- methylated amorphous SiO2 (a model of SiOCH), with 2.8 Si-CH3 and 1.4 OH per nm², carrying the product of O-H* + Ru(tmm)(CO)3 → O-Ru(CO)3(tmm·H)*, reaction Ru(CO)3(tmm·H)* + H2 → RuH(CO)3* + tmm·H2, 1.45 nm² slab cell, gas phase at 10 Pa: transition-state theory on ωB97M-V//r2SCAN+rVV10 (remark: not checked against measurements; one patch of a glass that a learned potential made; the precursor's own reaction is doubtful; the slab may have a lower form) Ea(from adsorbed state, 250 °C) in the Arrhenius rate law 1.37 eV, log10 of the forward rate constant from the adsorbed state (s⁻¹) at 250 °C -2.8, log10 of the backward rate constant (s⁻¹) at 250 °C -6.5, Arrhenius activation energy for desorption of the gaseous product at 250 °C 1.42 eV, log10 of the rate coefficient for desorption of the gaseous product in s⁻¹ at 250 °C 3.9, log10 of the reaction probability at 250 °C -15.5
- amorphous Si3N4 with 4.3 NH2 and 4.3 NH per nm², carrying the product of Ru(tmm)(CO)3 → Ru(tmm)(CO)2* + CO, reaction Ru(tmm)(CO)2* + H2 → Ru(tmm)(CO)2(H2) (which leaves the surface), 1.16 nm² slab cell, gas phase at 10 Pa: transition-state theory on r2SCAN+rVV10 (remark: not checked against measurements; a higher saddle may lie on the way; its edge-sharing tetrahedra may be unusually reactive; one patch of a glass that a learned potential made; the slab has a lower form) Ea(from adsorbed state, 250 °C) in the Arrhenius rate law 0.98 eV, log10 of the forward prefactor in s⁻¹ at 250 °C, with the adsorbed state as the initial state 12.8, log10 of the forward rate constant from the adsorbed state (s⁻¹) at 250 °C 3.4, log10 of the backward rate constant (s⁻¹) at 250 °C 6.7, log10 of the reaction probability at 250 °C -9.7